Computed values

1. Mn2Ge (P63/mmc), spins alternating (11-20) planes: PBEsol+SOC magnetic moment 0.00 μB/atom
2. Al₇P₄Sb₃ (R3m): MACE-MPA-0 (machine-learned potential) lowest optical phonon at the zone centre (negative if imaginary) 34.97 cm⁻¹
3. TiNb2Ru4Al (R3m), R3m order with 50% unlike pairs: r2SCAN volume 14.8 Å³/atom
4. NaPbRhH₆ (F-43m): WC volume 11.1 Å³/atom
5. InAlSe2 (I-42d): r2SCAN formation energy -0.73 eV/atom
6. Fe₂InO (I4₁/amd): PBEsol (remark: not the ground state) magnetic moment 0.00 μB/atom
7. PdCo₂Pt₅Ni₂ (P2/m), +2% uniaxial strain parallel to [100]: vdW-DF2 magnetic moment 0.67 μB/atom
8. Y4Au4SiGe3 (Cm): HSE06 density of states within about 0.4 eV of the Fermi level 0.307 states/eV per atom
9. Sc₄RhCu₂Ga (R-3m): PBEsol density of states within about 0.2 eV of the Fermi level 0.646 states/eV per atom
10. V₇Co (Pm-3): MACE-MPA-0 (machine-learned potential) longitudinal speed of sound in a polycrystal 5.746 km/s, transverse speed of sound in a polycrystal 2.729 km/s, elastic Debye temperature 391.2 K
11. Rb₃TaTe₄ (I-43m): PET-OMat-S (machine-learned potential) lowest optical phonon at the zone centre (negative if imaginary) 35.31 cm⁻¹
12. In5Ga2PSb6 (R3m), +2% biaxial strain in the (0001) plane: vdW-DF2 energy relative to the unstrained cell 5.638 meV/atom, mean in-plane stress, positive in tension 1.216 GPa
13. KGdTe₂ (R-3m): vdW-DF-cx+U largest spin moment on one atom 6.883 μB
14. Ni3Pd3Ga2 (Pmmm): HSEsol (remark: doubtful) shear modulus (Hill average) 69.94 GPa, Young's modulus (Hill average) 185.0 GPa, Poisson's ratio (Hill average) 0.322, longitudinal speed of sound in a polycrystal 5.115 km/s, transverse speed of sound in a polycrystal 2.619 km/s, elastic Debye temperature 372.2 K
15. ordered Zn₀.₅Hg₀.₅S (P2₁/m): rev-vdW-DF2 lattice constant a 6.076 Å, lattice constant b 3.909 Å, lattice constant c 7.940 Å, density 5.815 g/cm³, mean distance to the nearest neighbour 2.345 Å, β of the conventional cell 91.29 °
16. CsRbK₂Pt₂Te₄ (C2), +0.5% biaxial strain parallel to (010): PBEsol volume 34.1 Å³/atom
17. Pd₆NiAg (P4/mmm), +0.5% uniaxial strain parallel to [001]: vdW-DF2 (remark: doubtful) magnetic moment 0.16 μB/atom
18. AlAuB4 (P6/mmm), at 6 GPa: PBEsol volume 9.1 Å³/atom
19. Au₂BiSe (R-3m): PET-OMAD-S (machine-learned potential) lowest optical phonon at the zone centre (negative if imaginary) -32.20 cm⁻¹
20. ScHfAu₄ (C2/m): r2SCAN volume 18.3 Å³/atom
21. HgSnF₆ (R-3): GW (G0W0@HSE06) computed smallest direct gap 6.381 eV
22. CuAuNiSn₂ (P3m1): PET-OMat-S (machine-learned potential) elastic constant C44 30.54 GPa, Poisson's ratio (Hill average) 0.353, longitudinal speed of sound in a polycrystal 3.775 km/s, transverse speed of sound in a polycrystal 1.801 km/s, elastic Debye temperature 229.5 K
23. Y3InN2 (P63/mmc), at 8 GPa: WC computed band gap 0.00 eV
24. LiBiO₃ (R3c): r2SCAN-L hole mass (harmonic mean over directions) 2.071 m_e